DFT results

| Formula | Case | Functional | Remark | Result |
|---|---|---|---|---|
| gaseous SiMe3(CH2tBu) | name: trimethyl(neopentyl)silane | ωB97X-D3(BJ) | - | zero point energy (ZPE) 7.152 eV |
| gaseous RuO3F2⁻ | doublet, anion of: difluorotrioxoruthenium | ωB97X-D3(BJ) | - | zero point energy (ZPE) 0.350 eV; lowest vibrational frequency in the harmonic approximation 190 cm⁻¹; maximum harmonic vibrational wavenumber 921 cm⁻¹ |
| gaseous Ge2⁺ | quartet, cation of: digermanium | ωB97X-D3(BJ) | - | zero point energy (ZPE) 0.019 eV; ω_e 299 cm⁻¹ |
| gaseous ZnCl2⁺ | doublet, cation of: zinc dichloride | ωB97X-D3(BJ) | - | zero point energy (ZPE) 0.054 eV |
| gaseous TeH(SiMe3)⁺ | doublet, cation of: hydrido(trimethylsilyl)tellurium | ωB97X-D3(BJ) | - | zero point energy (ZPE) 3.228 eV |
| gaseous NiMe⁻ | triplet, anion of: methylnickel | ωB97X-D3(BJ) | a ground state's spin is unsure | zero point energy (ZPE) 0.903 eV; lowest vibrational frequency in the harmonic approximation 432 cm⁻¹; maximum harmonic vibrational wavenumber 3047 cm⁻¹ |
| gaseous FeCp(CO)2⁺ | triplet, cation of: dicarbonyl(cyclopentadienyl)iron | ωB97X-D3(BJ) | - | zero point energy (ZPE) 2.777 eV |
| gaseous Ru(CO)4(PF3)⁺ | doublet, cation of: tetracarbonyl(trifluorophosphine)ruthenium | ωB97X-D3(BJ) | - | zero point energy (ZPE) 1.228 eV |
| gaseous SnCl(NH2)⁻ | doublet, anion of: amidochlorotin | ωB97X-D3(BJ) | - | zero point energy (ZPE) 0.681 eV; lowest vibrational frequency in the harmonic approximation 133 cm⁻¹; maximum harmonic vibrational wavenumber 3587 cm⁻¹ |
| gaseous FeH2 | name: iron dihydride | ωB97X-D3(BJ) | - | zero point energy (ZPE) 0.235 eV |
| gaseous BFI | name: fluoroiodoboron | ωB97X-D3(BJ) | - | zero point energy (ZPE) 0.136 eV |
| gaseous Ni(C2H4)(CO)⁺ | doublet, cation of: carbonyl(ethylene)nickel | ωB97X-D3(BJ) | - | zero point energy (ZPE) 1.674 eV |